At the MS-PBEl level, AuFe8 [Immm] (spin-polarized, FM) shows a net magnetic moment μ of 2.32 Bohr magnetons per atom.